* amorphous Si₂N₂O with one added Al atom, midgap Fermi level: r²SCAN+rVV10 on r²SCAN geometries (remark: not checked against measurements; a learned potential made the glass; the guest binds to a flaw of the glass in some cells) most stable charge state 1 e
* Si (Fd3̄m), Si vacancy at the undissociated screw dislocation, Burgers vector 1/2⟨110⟩, line along ⟨110⟩, core structure: glide set, reconstructed with a double period, one defect per 15.4 Å of line: HSE06 on r²SCAN geometries (remark: not checked against measurements) most stable charge state (at the core, Fermi level at mid-gap) 0.00 e, most stable charge state (in the bulk, Fermi level at mid-gap) 0.00 e, transition level above the bulk valence band (+2/+1, in the bulk) 0.08 eV, transition level above the bulk valence band (+1/0, in the bulk) 0.12 eV, transition level above the bulk valence band (0/-1, in the bulk) 0.79 eV, transition level above the bulk valence band (-1/-2, in the bulk) 0.94 eV
* sp²-bonded amorphous BN with a single Cu interstitial, midgap Fermi level: DD-PBE0 on r²SCAN geometries (remark: not checked against measurements; the glass is a bond-switching model; the guest binds to a flaw of the glass in some cells) most stable charge state 1 e